Simulation summary

We ran r²SCAN on interstitial Pt in wurtzite GaN (P63mc) (charge 0, atom: N with 3 Ga at 1.87 to 1.96 Å and 1 Pt at 2.05 Å, 2.0 Å from the defect) and found that its net Bader charge on N in the ground state is -1.46 e and its change in N Bader charge relative to the perfect crystal is 0.15 e.

When an N atom (in Cl2H2NSi; bonded to 2 H and Si; accepting an H bond from O, donating an H bond to O) of the adsorbed product of the step O-SiCl3* + NH3 → O-SiCl2(NH2)* + HCl (earlier: SiCl4 binds at O-H and loses Cl as HCl) on α-cristobalite SiO2(101) with 4.9 single silanols per nm² (coverage 0.61 per nm²) is calculated with r²SCAN on r²SCAN+rVV10 geometries (remark: the product may have lower forms), the net Bader charge of the nitrogen atom in the ground state is -1.65 e, the Bader charge on core-ionised N, counting the hole's positive charge is -1.41 e and the Bader electrons gained by the adsorbate upon core-hole creation (overestimates the charge transfer) is 0.13.

We ran r²SCAN on Se_N in beta-Si₃N₄ (N site (3 × Si, 1.73–1.74 Å), q = -3) and found that its Bader charge on a single N atom at 3.3 Å from the defect centre, the higher of 2 distinct values there is -2.27 e, its N Bader charge averaged over 2 atoms located 3.5 Å from the center of the defect is -2.29 e, its N Bader charge averaged over 2 atoms located 3.6 Å from the center of the defect is -2.31 e, its Bader charge of one Si atom 3.9 Å from the defect center is 3.05 e and its Bader charge of one N atom 4.1 Å from the defect center is -2.32 e.

We ran r²SCAN on r²SCAN+rVV10 geometries on an N atom (bonded to H and 2 C, and to Si of the surface) of intact adsorbed HNEt2 on clean CoSi₂(111) with the surface stacking sequence Si/Co/Si (0.91 nm⁻² coverage) and found that its net Bader charge of the nitrogen atom in the ground state is -1.32 e, its Bader charge on core-ionised N, counting the hole's positive charge is -1.28 e and its Bader electrons gained by the adsorbate upon core-hole creation (overestimates the charge transfer) is 0.32.

When Ge on Si's site in Si2N2O (Cmc21) (charge 0, atom: N with 2 Si at 1.72 Å and 1 Ge at 1.81 Å, 1.8 Å from the defect) is calculated with r²SCAN, the net Bader charge on N in the ground state is -2.09 e and the change in N Bader charge relative to the perfect crystal is 0.24 e.

When vacancy-trapped nitrogen in cubic W (Im-3m) (nearest neighbors of N: 5 W) is calculated with r²SCAN, the Bader charge on N is -1.46 e and the Bader atomic volume of nitrogen is 10.0 Å^3.

When a vacancy of Al next to interstitial H in wurtzite AlN (P63mc) (charge -2, atom: N with 1 H at 1.04 Å and 3 Al at 1.88 to 1.90 Å, 1.0 Å from the defect) is calculated with r²SCAN, the net Bader charge on N in the ground state is -2.10 e and the change in N Bader charge relative to the perfect crystal is 0.30 e.

We ran r²SCAN on r²SCAN+rVV10 geometries on an N atom (bonded to 2 C and Zr, and to 2 Mo of the surface) of intact adsorbed Zr(NMe2)4 on Mo(110) with one threefold-site O atom per two top-layer Mo atoms (2×1 periodicity) (0.89 nm⁻² coverage) (remark: partly dissociated, with a bond stretched by over 18%) and found that its net Bader charge of the nitrogen atom in the ground state is -1.24 e, its Bader charge on core-ionised N, counting the hole's positive charge is -1.20 e and its Bader electrons gained by the adsorbate upon core-hole creation (overestimates the charge transfer) is 0.53.

We ran r²SCAN on r²SCAN+rVV10 geometries on an N atom (in a molecule with no bond to the surface; bonded to H and 2 C; donating an H bond to O) of intact adsorbed pyrrole on amorphous Al₂O₃ with 7.2 OH groups/nm² (0.90 nm⁻² coverage) (remark: one small patch, and a learned potential made the glass; the surface is metastable, as it has a lower form; a bond of the surface opens) and found that its net Bader charge of the nitrogen atom in the ground state is -1.40 e, its Bader charge on core-ionised N, counting the hole's positive charge is -1.28 e and its Bader electrons gained by the adsorbate upon core-hole creation (overestimates the charge transfer) is 0.10.

When an N atom (in C8H25MoN4; bonded to 2 C and Mo; N-C 1.45 Å, N-Mo 1.97 Å; one of 2 alike) of reacted Mo(NMe2)4 (turned into C8H25MoN4 (with H from the slab, on Ru)) on ruthenium (0001) bearing a complete H adlayer in the fcc positions (0.99 nm⁻² coverage) is calculated with r²SCAN on r²SCAN+rVV10 geometries (remark: other products may be lower), the net Bader charge of the nitrogen atom in the ground state is -1.16 e, the Bader charge on core-ionised N, counting the hole's positive charge is -1.15 e, the Bader electrons gained by the adsorbate upon core-hole creation (overestimates the charge transfer) is 0.82 and the full span of initial-state N 1s XPS shifts within the set of like atoms (highest − lowest) is 0.11 eV.

We ran r²SCAN on r²SCAN+rVV10 geometries on an N atom (bonded to N) of intact adsorbed N2O on bare monoclinic-phase HfO₂ (-111) substrate (0.76 nm⁻² coverage) (remark: less sure, as electrons probably drifted into a level that the hole pulls down) and found that its Bader charge on core-ionised N, counting the hole's positive charge is -0.22 e and its Bader electrons gained by the adsorbate upon core-hole creation (overestimates the charge transfer) is 0.36.

When an N atom (bonded to 2 C and Si, and to Si of the surface) of intact adsorbed SiH3(NEt2) on clean Si(100)-p(2×2) with buckled dimers (0.85 nm⁻² coverage) is calculated with r²SCAN on r²SCAN+rVV10 geometries (remark: at best metastable, as a reacted form is lower), the net Bader charge of the nitrogen atom in the ground state is -1.59 e, the Bader charge on core-ionised N, counting the hole's positive charge is -1.39 e and the Bader electrons gained by the adsorbate upon core-hole creation (overestimates the charge transfer) is 0.29.

We ran r²SCAN on r²SCAN+rVV10 geometries on an N atom (in C2H6N; bonded to 2 C, and to Al of the surface) of the adsorbed product of the step Hf(NMe2)4 → Hf(NMe2)3* + NMe2* on bare Al(111) (coverage 0.91 per nm²) (remark: the product may have lower forms) and found that its net Bader charge of the nitrogen atom in the ground state is -1.50 e, its Bader charge on core-ionised N, counting the hole's positive charge is -1.31 e and its Bader electrons gained by the adsorbate upon core-hole creation (overestimates the charge transfer) is 0.45.

When Nᵢ in 4H-SiC (P6₃mc) (4H polytype, charge +1, on the C site with 4 Si at 1.88 to 1.90 Å, atom: N with 1 C at 1.33 Å and 2 Si at 1.73 to 1.77 Å, part of the defect) is calculated with r²SCAN, the net Bader charge on N in the ground state is -1.96 e.